{"compound": "cubic GaAs", "system": "substitutional C impurity at the As site adjacent to a Ga-on-As antisite, lowest-energy configuration for each charge state", "method": "HSE", "remark": "the spin is unsure", "charge-state transition level (+1/0) referenced to the VBM [eV]": 0.17, "pressure dependence of the (+1/0) level above EV, d(ET − EV)/dP [meV/GPa]": -20, "pressure derivative of the (+1/0) level depth below the conduction-band minimum [meV/GPa]": 137}
{"compound": "unpassivated Si(100) with a p(2×2) buckled-dimer reconstruction", "system": "reaction SiH2I2 → SiH2I* + I* (dissociative adsorption), 1.18 nm² supercell", "method": "r2SCAN+rVV10", "remark": "not checked against measurements", "reactant Ead (negative for exothermic adsorption) [eV]": -0.83, "E(product) − E(separated reactants) [eV]": -3.03}
{"compound": "pristine (0001) facet of α-phase Al2O3", "system": "Ti atom (bonded to 4 F, and to 3 O of the surface) of intact adsorbed TiF4, adsorbed at an areal density of 0.73/nm²", "method": "r2SCAN on r2SCAN+rVV10 geometries", "remark": "partly dissociated, with a bond stretched by over 18%; less sure, as electrons probably drifted into a level that the hole pulls down", "atoms-in-molecules (AIM) charge on Ti with the core vacancy present and its charge counted [e]": 2.15, "gain in QTAIM electron population of the adsorbate due to the core hole (exaggerates the charge transfer)": 0.87}
{"compound": "(001) facet of CuCl2", "system": "reaction Cu(PF3)* + PF3(g) → Cu(PF3)2* at a top Cu atom (originally bonded to 4 Cl), 1.67 nm² surface cell", "method": "HSE06-D3(BJ)//r2SCAN+rVV10", "remark": "not checked against measurements; a lower magnetic state may exist; a state may be metastable; an electron also moves, which the equation doesn't show; another spin state is close in energy; its electronic state is in doubt", "reaction energy of the ligand's uptake [eV]": 0.75}
{"compound": "hydroxyl-covered monoclinic HfO2(001) with a bridging OH density of 7.6 × 10¹⁴ cm⁻²", "system": "C atom (bonded to H and 2 C; one of 3 alike) of intact adsorbed pyridine, adsorbed at an areal density of 0.95/nm²", "method": "r2SCAN ΔSCF on r2SCAN+rVV10 geometries", "remark": "its lab check passed, but had no case like this", "BE(C 1s) relative to E_vac of the surface prior to adsorption (single-line experimental calibration) [eV]": 290.70}
{"compound": "(101) surface of α-cristobalite SiO2 with 4.9 Q³ silanols per nm²", "system": "reaction O-Ti(C5H5)(NMe2)2* + NH3 → O-Ti(C5H5)(NH2)(NMe2)* + HNMe2 (co-reactant's ligand exchange; following O-H* + TiCp(NMe2)3 → O-Ti(C5H5)(NMe2)2* + HNMe2; the grafted Ti is bonded to one O of the surface), 1.63 nm² supercell", "method": "transition-state theory on rev-vdW-DF2//r2SCAN+rVV10", "remark": "r2SCAN+rVV10 missed its lab check on barriers; a higher saddle may lie on the way", "log10 of the number of barrier crossings per second per free site from the gas at 1 Torr and 100 °C": -2.3, "log10 of the number of barrier crossings per second per free site from the gas at 1 Torr and 200 °C": -1.6, "log10 of the number of barrier crossings per second per free site from the gas at 1 Torr and 300 °C": -1.1, "log10 of the number of barrier crossings per second per free site from the gas at 1 Torr and 400 °C": -0.7, "decadic logarithm of the unimolecular rate constant (s⁻¹) for reaction of the adsorbed complex at 100 °C": -0.7, "decadic logarithm of the unimolecular rate constant (s⁻¹) for reaction of the adsorbed complex at 200 °C": 1.8}
{"compound": "CH2CH2I on the (0001) surface of ruthenium precovered with 2.0 CH2CHCHCH2 species per nm²", "system": "surface cell area 1.02 nm²", "method": "rev-vdW-DF2", "remark": "this method missed its lab check on clean surfaces; an adsorbed state may be short-lived", "reaction energy to form it from the gases CH4, HI and H2 [eV]": 0.79}
{"compound": "thermal ALD, film: RhAl, starting surface: RhAl(110), mixed Al/Rh termination, pulse sequence: Rh(CH2CHCH2)(CO)2, Al(CH3)2Cl, H2", "system": "doses: 10 Pa for 2 s then 100 Pa for 10 s then 100 Pa for 10 s, with 5 s purges", "method": "a mean-field microkinetic model on r2SCAN+rVV10//rev-vdW-DF2 (worse than guessing on published processes)", "remark": "this model missed its lab check; the model has no sink for the precursor's carbon, so any that stays limits growth; self-limited growth, off the film's composition, with solid Al2O3 favoured; not yet steady", "net Rh atom uptake per ALD cycle at 100 °C [atoms/nm²]": 2.1}
{"compound": "oxidation of SiH2(SiH3)-H at its Si-H bond by CH3C(O)OOH with added HF in aqueous solution (cluster model of Si)", "system": "3 extra explicit H2O, preassociated etchant at 1 mol/L, concerted oxidation", "method": "LC-ωPBE-D3(BJ)/SMD//B3LYP-D4", "remark": "this method missed its lab check; the change with temperature is unreliable", "log10 of the Eyring rate constant per bond (s⁻¹) at 80 °C and 1 M preassociated etchant": -11.6}
{"compound": "amorphous In-Ga-Zn oxide (In:Ga:Zn = 3:2:1)", "system": "O atom (neighbours Ga at 1.86 Å (which has 4 O), Zn at 1.92 Å (4 O), In at 2.15 Å (5 O); 2.91 Å from the defect) at an O vacancy (charge 0; the missing O was bonded to 3 In; nearest metals In at 1.7 Å, In at 2.0 Å, In at 2.3 Å, Ga at 3.0 Å and Ga at 3.5 Å)", "method": "r2SCAN with half a core hole", "remark": "such values missed their lab check; a learned potential made the glass", "defect-induced shift of the same atom's O K-edge onset [eV]": -0.68, "shift of the intensity-weighted mean energy of the O K-edge absorption vs. the same atom with the defect absent [eV]": 0.02}
{"compound": "reaction Mo(CH2CHCH2)Cp(CO)2* → Mo(cyclo[CCHCHCHCH])(CH2CHCH2)(CO)2* + H* on Mo(110)", "method": "harmonic transition-state theory on r2SCAN+rVV10//rev-vdW-DF2", "remark": "the same calculation in rev-vdW-DF2 missed its lab check on barriers; an adsorbate's ring lies on the surface, and has nearly left its metal; it probably has a faster way to split", "300 °C reverse rate constant per site at unit coverages, log10(k/s⁻¹)": -3.9}
{"compound": "gaseous HfCl2(OMe)2", "system": "name: dichlorodimethoxohafnium", "method": "binary-encounter-Bethe (BEB) theory on G0W0 levels//ωB97X-D3(BJ)", "remark": "not checked against measurements", "total cross section for ionization by electron impact at 12 eV [Å²]": 0.284, "total cross section for ionization by electron impact at 15 eV [Å²]": 2.70, "total cross section for ionization by electron impact at 20 eV [Å²]": 7.25, "total cross section for ionization by electron impact at 30 eV [Å²]": 13.7, "total cross section for ionization by electron impact at 50 eV [Å²]": 19.1, "total cross section for ionization by electron impact at 70 eV [Å²]": 20.3}
{"compound": "a-InGaO (In:Ga = 1:2)", "system": "Ga atom (bonded to 4 O; 3.70 Å from the defect) at an O vacancy holding two H (charge 0; as two H on metals; the missing O was bonded to 3 Ga; nearest metals Ga at 1.9 Å, Ga at 2.3 Å, Ga at 2.7 Å, Ga at 3.0 Å and Ga at 3.3 Å)", "method": "HSE06 on r2SCAN geometries", "remark": "such values missed their lab check; a learned potential made the glass; includes a lasting rearrangement of the glass", "C_Q(⁷¹Ga) [MHz]": -14.8}
{"compound": "NbF5 on the Si-terminated (10-12) surface of NbSi2 precovered with 13.7 F/nm²", "system": "surface cell area 1.53 nm²", "method": "r2SCAN+rVV10//rev-vdW-DF2", "remark": "the same calculation in rev-vdW-DF2 missed its lab check on clean surfaces; the surface itself rearranges; an adsorbed state may be short-lived; it may split as it lands; a ligand has nearly left the adsorbed molecule; may include a further rebuilding of the surface; it binds differently on the clean surface", "change in adsorption energy relative to the clean surface (positive = weaker binding) [eV]": 0.42}
{"compound": "amorphous InGaZnO4 quenched at 3 K/ps", "system": "O atom (bonded to 1 In and 2 Ga; to 1 In, 2 Ga and 1 Zn without the defect; 2.57 Å from the defect) at an O vacancy with one H 3.4 Å away (charge -1; as H on metal; the missing O was bonded to 2 Ga and 2 Zn; the metals nearest to the vacant site are Zn at 1.3 Å, Zn at 1.6 Å, Ga at 2.3 Å, In at 2.8 Å and Ga at 3.2 Å)", "method": "HSE06 on r2SCAN geometries", "remark": "such values missed their lab check; a learned potential made the glass; it may ionize in a larger cell; metals trap two of the electrons, and in HSE06 such forms are almost never as stable as charge +1; the sign means little, as η is near 1", "¹⁷O NMR quadrupolar coupling parameter C_Q [MHz]": -4.11}
{"compound": "H-covered GaN(0001)", "system": "reaction B(C2H5)3(g) + H* → B(C2H5)2* + C2H6(g) (exchange with a surface group; the molecule's C atom bonds to the surface group's H atom, and the rest of the molecule stays on the surface) at a surface Ga atom, H on three top atoms in four, 1.05 nm² cell", "method": "transition-state theory on ωB97M-V//r2SCAN+rVV10", "remark": "not checked against measurements; a lower path may exist", "log k (base 10, s⁻¹) referenced to the adsorbed state, T = 700 °C": 2.3, "log k (base 10, s⁻¹) referenced to the adsorbed state, T = 900 °C": 4.0, "log k (base 10, s⁻¹) referenced to the adsorbed state, T = 1100 °C": 5.2}
{"compound": "TiSi2O6 in the amorphous state", "system": "reaction Si-O + H2O → Si-OH + H-O of one molecule with one Si-O bond, one 1.61 Å Si–O bond chosen for a low transition state, attacked Si bonded to 4 O, leaving O bonded to 1 Si and 2 Ti at 111° and 138° to the bond, in the product", "method": "r2SCAN+rVV10", "remark": "a learned potential made the glass; other bonds change too; the attacked bond doesn't fully break", "distance between the attacked Si and the leaving O [angstrom]": 1.84, "internuclear distance r between the attacked silicon and the oxygen of the attacking molecule [angstrom]": 1.76, "separation of the migrating hydrogen from the molecule-derived oxygen [angstrom]": 2.23, "internuclear distance r from the migrating H to the leaving-group O [angstrom]": 0.97}
{"compound": "bare tetragonal SrTiO3(001), SrO-ended", "system": "etch step SF6(g) → 2 F (each on 2 Sr) + SF4 (on 1 Sr), where the SF4 is held only through its F, with no bond from its S to the surface (SF6 breaking its S-F bond), 1.21 nm² cell", "method": "r2SCAN+rVV10", "remark": "not checked against measurements; a spin crossing wasn't calculated", "activation energy from the adsorbed state [eV]": 0.54, "transition state energy with respect to the separated reactants [eV]": 0.27, "activation barrier in the reverse direction [eV]": 1.00, "overall energy barrier (largest energy rise from any state to any later state) [eV]": 0.54}
{"compound": "an O vacancy with added H near the interface of amorphous HfO2 on amorphous In2O3", "system": "5.4 Å into the amorphous HfO2 from interface 1", "method": "r²SCAN", "remark": "one site in one model; the defect moves or rebonds away from this site; a lower structure may be missing; the passivant doesn't stay bonded at the defect; includes a wider rearrangement of the stack; not checked against measurements", "defect passivation energy, H2 molecule reference, mid-gap Fermi level of amorphous In2O3 (negative = energy released) [eV]": -1.58}
{"compound": "bare hexagonal La2O3(0001)", "system": "Cl atom (in ClF; bonded to F, and to La of the surface) of reacted ClF3 (split into ClF (on La) and 2 × F (on La)), coverage 0.83 per nm²", "method": "PBEsol ΔSCF on r2SCAN+rVV10 geometries", "remark": "not checked against measurements; other products may be lower; a little less sure, as it converged slowly", "Cl 2p3/2 XPS peak shift in binding energy, referenced to Cl with 3 bonded F neighbours in ClF3 vapour [eV]": -7.43}
{"compound": "water-induced Sn–O bond scission in aqueous Sn(OH)3-OSn(OH)3 (a molecular model of SnO2)", "system": "hydrolysis in pure water, 3 additional explicit water molecules", "method": "LC-ωPBE-D3(BJ)/SMD//B3LYP-D4", "remark": "this method missed its lab check; the change with temperature is unreliable; the metal has fewer neighbors than in many solids, so may react far more easily than its film; the metal may hold too few waters; ωB97M-V's barriers on metals are below measured ones; forms with a further bridge, which can be much lower, were left out", "log10 of the per-bond transition state theory rate in s⁻¹ at 80 °C in pure H2O": 5.6, "log10 of the per-bond transition state theory rate in s⁻¹ at 160 °C in pure H2O": 6.8}
{"compound": "silicon dangling bond back-bonded to three carbon atoms near the interface of SiO2 with the (1-100) face of 4H-SiC", "system": "0.2 Å into the 4H-SiC from interface 1, total charge 0, reaction: Si• + HF → Si-F + H", "method": "RPBE", "remark": "one path at one site in one model; not checked against measurements", "E(separated products) − E(separated reactants) [eV]": -0.10}
{"compound": "WC", "space_group": "P-6m2", "system": "WC-type structure, under a constant hydrostatic tension of 2 GPa, in tension along [2-1-10], other stresses relaxed, stress and strain counted from the hydrostatic state", "method": "r²SCAN", "length of the most stretched W–C bond at 0% tensile strain [angstrom]": 2.203, "length of the most stretched W–C bond at 1% tensile strain [angstrom]": 2.209, "length of the most stretched W–C bond at 2.5% tensile strain [angstrom]": 2.218, "length of the most stretched W–C bond at 5% tensile strain [angstrom]": 2.235, "length of the most stretched W–C bond at 7.5% tensile strain [angstrom]": 2.254, "length of the most stretched W–C bond at 10% tensile strain [angstrom]": 2.274}
{"compound": "zinc solute at the Σ11[1-10](332) symmetrical tilt grain boundary in face-centered cubic copper", "system": "Cu substitutional site, 0.7 Å off the boundary plane, 1 solute/1.20 nm²", "method": "r²SCAN", "remark": "this method missed its lab check", "segregation energy relative to a substitutional site in bulk Cu (negative = favorable segregation) [eV]": -0.04}
{"compound": "the second intermediate in the aqueous cleavage of the Si-N bond of SiF3-NHSiH3 (a cluster model of silicon nitride) by water (helped by H2SO4)", "system": "3 further explicit waters, etchant at 1 mol/L, its parts already together, associative path; at this point: adduct", "method": "ωB97M-V/SMD//B3LYP-D4", "WBI(Si–N_leaving)": 0.47, "Si–O Wiberg index for the newly created bond": 0.64}
{"compound": "hydroxyl-covered monoclinic ZrO2(-111) with a bridging OH density of 4.5 × 10¹⁴ cm⁻²", "system": "surface Zr atom (bonded to 6 O, and to Cl of the adsorbate; 1.5 Å below the adsorbate-free surface's top heavy atom; one of 2 alike) beside intact adsorbed HfCp2Cl2, adsorbed at an areal density of 0.75/nm²", "method": "r2SCAN ΔSCF on r2SCAN+rVV10 geometries", "remark": "its lab check passed, but had no case like this; partly dissociated, with a bond stretched by over 18%; its calibration, in a metal, may not carry over; at best metastable, as a reacted form is lower; a bond of the surface opens; less sure for a transition metal in a compound", "BE(Zr 3d5/2) relative to E_vac of the surface prior to adsorption (single-line experimental calibration) [eV]": 186.20}
{"compound": "a Si vacancy with added 3 H near the interface of pseudomorphic Si0.75Ge0.25 on Si(001)", "system": "3.4 Å into the Si from interface 1", "method": "HSE", "remark": "one site in one model; a nearby site is lower; a lower state of another sort isn't counted; not checked against measurements", "binding energy (positive if bound) relative to 3 separate atoms of interstitial H 6.8 Å into the Si (Fermi level at the VBM of Si0.75Ge0.25) [eV]": 5.71, "binding energy (positive if bound) relative to 3 separate atoms of interstitial H 6.8 Å into the Si (Fermi level at mid-gap of Si0.75Ge0.25) [eV]": 7.08}
{"compound": "gas-phase dissociative electron attachment e⁻ + ZrCl4(NCMe) → ZrCl3(NCMe)⁻ + Cl", "system": "NCMe: acetonitrile", "method": "ωB97M-V//ωB97X-D3(BJ)", "remark": "not checked against measurements", "reaction threshold energy from thermochemistry at 0 K [eV]": 1.72}
{"compound": "a-GaZnO (Ga:Zn = 5:1)", "system": "O atom (neighbours Ga at 1.82 Å (which has 4 O), Ga at 1.94 Å (5 O), Zn at 2.26 Å (6 O)), no defects, quench #5, broadening = 1 eV, energy calibrated to expt. ZnO peak", "method": "LAK with a full core hole on r2SCAN geometries", "remark": "not checked against measurements; a learned potential made the glass", "O K-edge absorption cross section at the 1st of 3 peaks [Mb]": 1.14, "maximum cross-section σ_max of O K-edge absorption peak 2 of 3 [Mb]": 0.73, "O K-edge absorption cross section at the 3rd of 3 peaks [Mb]": 0.73}
{"compound": "Hf2Si", "space_group": "I4/mcm", "system": "C on Si's site near Si on Hf's site", "method": "r²SCAN", "distance of the C defect from the nearest ideal Si lattice position [angstrom]": 0.52}
{"compound": "zinc blende AlN with In on 12.5% of the cation sites and La on 12.5% of the cation sites", "system": "stress-free, one quasi-random Al36In6La6N48 cell", "method": "r²SCAN", "remark": "not checked against measurements", "energy relative to the wurtzite phase [meV per formula unit]": 49.3}
{"compound": "gaseous Hf(vinyl)(NMe2)3", "system": "name: tris(dimethylamido)(vinyl)hafnium", "method": "B2GP-PLYP-D3(BJ)//ωB97X-D3(BJ)", "remark": "not checked against measurements; the ion is at best metastable", "adiabatic electron affinity EA_ad [eV]": -0.44, "anion vertical electron detachment energy (VEDE) [eV]": 0.16}